RPBE on r²SCAN geometries predicts that interstitial Al in amorphous Ru$_{50}$Zr$_{50}$ (inserted into the largest voids, then relaxed, average over sites) (remark: the same calculation in r2SCAN missed its lab check; a learned potential made the glass; single hops understate the barrier to diffusion) has a lowest hopping barrier (single jump) of 1.04 eV.

DFT-r2SCAN gives interstitial Ti in amorphous TaN (inserted into the largest voids, then relaxed, average over sites) (remark: this method missed its lab check; a learned potential made the glass; single hops understate the barrier to diffusion) a lowest hopping barrier (single jump) of 1.72 eV and an insertion energy at the transition state of the easiest hop, with respect to bulk Ti of 0.66 eV.

RPBE on r²SCAN geometries predicts that interstitial Rh in amorphous TaC (inserted into the largest voids, then relaxed, average over sites) (remark: the same calculation in r2SCAN missed its lab check; a learned potential made the glass; the glass settled further at some sites; other atoms move most in some hops; single hops understate the barrier to diffusion) has a lowest hopping barrier (single jump) of 1.76 eV and an insertion energy at the transition state of the easiest hop, with respect to bulk Rh of 0.85 eV.

RPBE on r²SCAN geometries predicts that interstitial Ir in amorphous Ta$_{39}$Al$_{14}$N$_{47}$ (inserted into the largest voids, then relaxed, average over sites) (remark: the same calculation in r2SCAN missed its lab check; a learned potential made the glass; the glass settled further at some sites; single hops understate the barrier to diffusion) has a lowest hopping barrier (single jump) of 1.38 eV and an insertion energy at the transition state of the easiest hop, with respect to bulk Ir of 2.20 eV.

PBEsol on r²SCAN geometries predicts that an extra Ir atom in amorphous W4N (relaxed from the largest voids, mean over sites) (remark: the same calculation in r2SCAN missed its lab check; a learned potential made the glass; single hops understate the barrier to diffusion) has a lowest hopping barrier (single jump) of 1.94 eV and an insertion energy at the transition state of the easiest hop, with respect to bulk Ir of 2.01 eV.

DFT-r2SCAN predicts that interstitial W in amorphous Ti$_{42}$C$_{17}$N$_{41}$ (inserted into the largest voids, then relaxed, average over sites) (remark: this method missed its lab check; a learned potential made the glass; the glass settled further at some sites; single hops understate the barrier to diffusion) has a lowest hopping barrier (single jump) of 1.29 eV and an insertion energy at the transition state of the easiest hop, with respect to bulk W of 2.35 eV.

DFT-r2SCAN predicts that interstitial W in amorphous Ti$_{37}$Al$_{27}$C$_{36}$ (inserted into the largest voids, then relaxed, average over sites) (remark: this method missed its lab check; a learned potential made the glass; other atoms move most in some hops; single hops understate the barrier to diffusion) has a lowest hopping barrier (single jump) of 1.28 eV and an insertion energy at the transition state of the easiest hop, with respect to bulk W of 2.19 eV.

DFT-r2SCAN predicts that interstitial Al in amorphous TaC (inserted into the largest voids, then relaxed, average over sites) (remark: this method missed its lab check; a learned potential made the glass; the glass settled further at some sites; other atoms move most in some hops; single hops understate the barrier to diffusion) has a lowest hopping barrier (single jump) of 1.78 eV and an insertion energy at the transition state of the easiest hop, with respect to bulk Al of 1.40 eV.

PBEsol on r²SCAN geometries predicts that interstitial Ir in amorphous TiB$_2$ (inserted into the largest voids, then relaxed, average over sites) (remark: the same calculation in r2SCAN missed its lab check; a learned potential made the glass; the glass settled further at some sites; some hops end in hardly any well; single hops understate the barrier to diffusion) has a lowest hopping barrier (single jump) of 2.15 eV and an insertion energy at the transition state of the easiest hop, with respect to bulk Ir of 0.96 eV.

PBEsol on r²SCAN geometries gives interstitial Ag in amorphous MoN (inserted into the largest voids, then relaxed, average over sites) (remark: the same calculation in r2SCAN missed its lab check; a learned potential made the glass; other atoms move most in some hops; single hops understate the barrier to diffusion) a lowest hopping barrier (single jump) of 1.12 eV and an insertion energy at the transition state of the easiest hop, with respect to bulk Ag of 3.01 eV.

DFT-r2SCAN gives interstitial Mo in amorphous W$_{64}$B$_{20}$N$_{16}$ (inserted into the largest voids, then relaxed, average over sites) (remark: this method missed its lab check; a learned potential made the glass; single hops understate the barrier to diffusion) a lowest hopping barrier (single jump) of 2.46 eV and an insertion energy at the transition state of the easiest hop, with respect to bulk Mo of 3.03 eV.

RPBE on r²SCAN geometries predicts that interstitial Sn in amorphous WN (inserted into the largest voids, then relaxed, average over sites) (remark: the same calculation in r2SCAN missed its lab check; a learned potential made the glass; other atoms move most in some hops; the glass settled further at some sites; single hops understate the barrier to diffusion) has a lowest hopping barrier (single jump) of 1.42 eV and an insertion energy at the transition state of the easiest hop, with respect to bulk Sn of 3.54 eV.

RPBE on r²SCAN geometries gives an extra Na atom in amorphous TaC (relaxed from the largest voids, mean over sites) (remark: the same calculation in r2SCAN missed its lab check; a learned potential made the glass; the glass settled further at some sites; single hops understate the barrier to diffusion) a lowest hopping barrier (single jump) of 2.00 eV and an insertion energy at the transition state of the easiest hop, with respect to bulk Na of 2.91 eV.

DFT-r2SCAN gives interstitial La in amorphous Ta$_4$N$_5$ (inserted into the largest voids, then relaxed, average over sites) (remark: this method missed its lab check; a learned potential made the glass; other atoms move most in some hops; the glass settled further at some sites; single hops understate the barrier to diffusion) a lowest hopping barrier (single jump) of 2.33 eV and an insertion energy at the transition state of the easiest hop, with respect to bulk La of 1.33 eV.

DFT-r2SCAN predicts that interstitial Cu in amorphous TaC (inserted into the largest voids, then relaxed, average over sites) (remark: this method missed its lab check; a learned potential made the glass; other atoms move most in some hops; the glass settled further at some sites; single hops understate the barrier to diffusion) has a lowest hopping barrier (single jump) of 1.28 eV and an insertion energy at the transition state of the easiest hop, with respect to bulk Cu of 1.25 eV.

PBEsol on r²SCAN geometries gives an extra Zn atom in amorphous Ta2N (relaxed from the largest voids, mean over sites) (remark: the same calculation in r2SCAN missed its lab check; a learned potential made the glass; the glass settled further at some sites; other atoms move most in some hops; single hops understate the barrier to diffusion) a lowest hopping barrier (single jump) of 2.18 eV and an insertion energy at the transition state of the easiest hop, with respect to bulk Zn of 2.09 eV.

DFT-r2SCAN gives an extra Ir atom in amorphous Hf41Si11N48 (relaxed from the largest voids, mean over sites) (remark: this method missed its lab check; a learned potential made the glass; single hops understate the barrier to diffusion) a lowest hopping barrier (single jump) of 2.03 eV and an insertion energy at the transition state of the easiest hop, with respect to bulk Ir of 1.27 eV.

RPBE on r²SCAN geometries gives interstitial Zr in amorphous Ti$_{37}$Al$_{27}$C$_{36}$ (inserted into the largest voids, then relaxed, average over sites) (remark: the same calculation in r2SCAN missed its lab check; a learned potential made the glass; the glass settled further at some sites; single hops understate the barrier to diffusion) a lowest hopping barrier (single jump) of 1.37 eV and an insertion energy at the transition state of the easiest hop, with respect to bulk Zr of 0.63 eV.

DFT-r2SCAN predicts that interstitial La in amorphous TaN (inserted into the largest voids, then relaxed, average over sites) (remark: this method missed its lab check; a learned potential made the glass; other atoms move most in some hops; some hops end in hardly any well; single hops understate the barrier to diffusion) has a lowest hopping barrier (single jump) of 2.40 eV and an insertion energy at the transition state of the easiest hop, with respect to bulk La of 2.17 eV.

RPBE on r²SCAN geometries predicts that interstitial Ti in amorphous Ta$_{50}$Si$_{20}$N$_{30}$ (inserted into the largest voids, then relaxed, average over sites) (remark: the same calculation in r2SCAN missed its lab check; a learned potential made the glass; other atoms move most in some hops; single hops understate the barrier to diffusion) has a lowest hopping barrier (single jump) of 1.86 eV and an insertion energy at the transition state of the easiest hop, with respect to bulk Ti of 0.88 eV.

PBEsol on r²SCAN geometries predicts that interstitial W in amorphous MoN (inserted into the largest voids, then relaxed, average over sites) (remark: the same calculation in r2SCAN missed its lab check; a learned potential made the glass; other atoms move most in some hops; some hops end in hardly any well; single hops understate the barrier to diffusion) has a lowest hopping barrier (single jump) of 1.27 eV and an insertion energy at the transition state of the easiest hop, with respect to bulk W of 1.51 eV.